A (211) slab of orthorhombic BaGaO₃ScSnSr (Pbcm, no. 57) was studied in r²SCAN, where its specific surface energy equals 0.67 J/m². Within r2SCAN+U, the (0001) surface of Ba5V3O13 (P63/m) (on: anion) is found to have an adsorption energy of atomic hydrogen on a surface anion of 0.63 eV.